First-principles data

Bi2Au2AgK2Fr [C2/m, #12]
functional: TPSS
remark: doubtful: it includes the strain energy of another functional's geometry
excess enthalpy over a mechanical mixture of R-3m FrK2Au3Bi2 and R-3m FrK2Ag3Bi2: -6.120 meV atom⁻¹